Calculated properties

r2SCAN+rVV10//rev-vdW-DF2 gives CH3C(C)CHCCH2 on Ru(0001) (remark: the same calculation in rev-vdW-DF2 missed its lab check) a formation energy w.r.t. CH4(g) + H2(g) of 4.92 eV.